dissociation of adsorbed NO into adsorbed N and O on Al/Ni-terminated NiAl(110) by optB88-vdW//rev-vdW-DF2 (remark: not checked against measurements) → energy of reaction with all species adsorbed separately -2.67 eV
reaction SiBr2Cl* → SiBr2* + Cl* on Si-terminated ZrSi2(021) (axes c < a < b) by optB88-vdW//rev-vdW-DF2 (remark: not checked against measurements) → energy of reaction with all species adsorbed separately -0.63 eV
elementary step Ir(PF₃)₃* + * → Ir(PF₃)₂* + PF₃* on Ir(111) by rev-vdW-DF2 (remark: this method puts whole depositions too far uphill) → energy of reaction with all species adsorbed separately -0.26 eV
elementary step Al(C₂H₅)Cl* → Al(C₂H₅)* + Cl* at the Al/Rh-terminated (110) surface of RhAl by RPBE//rev-vdW-DF2 (remark: this method puts whole depositions too far uphill) → energy of reaction with all species adsorbed separately 0.01 eV
β-Si₃N₄(0001) surface terminated with 6.0 F and 6.0 NH per nm², etch step (*N)SiF3 + *Si-F → *N-*Si + SiF4(g), where the two that stay were already bonded before the step (SiF4 leaving, with a neighbour's F; once the site has reacted with 2 HF), 1.50 nm² cell by ωB97M-V//r²SCAN+rVV10 with a CCSD(T) cluster correction (remark: not checked against measurements; the product is barely a minimum) → energy change of the surface reaction up to the adsorbed products, without desorption 2.74 eV
reaction Co(Me-amd)2* + H* → Co(Me-amd)* + HMe-amd* on Al/Co-terminated CoAl(110), HMe-amd: N,N'-dimethylacetamidine, Me-amd: N,N'-dimethylacetamidinate by r²SCAN+rVV10//rev-vdW-DF2 (remark: this method puts whole depositions too far uphill; the energy of spin polarization is rev-vdW-DF2's; the slab's lower magnetic state isn't used) → energy of reaction with all species adsorbed separately 0.66 eV
otherwise uncovered Si₀.₅Ge₀.₅(001)-2×1, commensurate with the silicon lattice at −2.0% strain, reaction H* + H* → H2(g) (recombinative desorption) at the two atoms of one dimer (Si-H and Si-H), 2.36 nm² cell by RPBE//r²SCAN+rVV10 (remark: not checked against measurements; one random arrangement of the alloy) → reaction energy with products at infinite separation 1.53 eV, pre-desorption reaction energy (to adsorbed products) 1.56 eV, energy required to desorb the gaseous product -0.03 eV
m-HfO₂(1̄11) surface with mixed hydroxylation, 2.3 bridging and 2.3 terminal OH per nm², reaction O-H* + HfCp2Cl2 → O-Hf(C5H5)2Cl* + HCl (first ligand exchange), 1.31 nm² cell by HSE06-D3(BJ)//r²SCAN+rVV10 (remark: not checked against measurements; the reference surface relaxed to a lower form; the surface rearranged as it relaxed) → E(separated products) − E(separated reactants) -0.86 eV, reaction energy at the most stable site found, from separated reactants to separated products -1.01 eV
Mo (110), bare, reaction iPrOH → C3H7O* + H* (by C-H scission; iPrOH = isopropanol), 1.12 nm² cell by RPBE//r²SCAN+rVV10 (remark: not checked against measurements) → energy change from isolated reactants to adsorbed products, surface annealed -0.28 eV
amorphous SiO₂ with 4.1 OH/nm², reaction O-H* + (O)2InMe* → (O)3In* + CH4 (later ligand exchange; following O-H* + InMe3 → O-InMe2* + CH4 and then O-H* + O-InMe2* → (O)2InMe* + CH4; the grafted In is bonded to two O of the surface), 1.45 nm² cell by ωB97M-V//r²SCAN+rVV10 (remark: not checked against measurements; may be largely strain; one patch of a glass that a learned potential made) → reaction energy with products at infinite separation 0.46 eV
SiF₃N(CH₃)₂* → N(CH₃)₂* + SiF₃* on Ni-terminated δ-Ni₂Si(100) (b < a < c) by RPBE//rev-vdW-DF2 (remark: not checked against measurements) → energy of reaction with all species adsorbed separately 0.00 eV
the reaction cyclo[C(CH2CH3)CH2CH2CHCH]* → EtCpH* + H* on Co/Si-terminated CoSi2(110), EtCpH: 1-ethylcyclopentadiene by rev-vdW-DF2 (remark: not checked against measurements) → energy of reaction with all species adsorbed separately -0.06 eV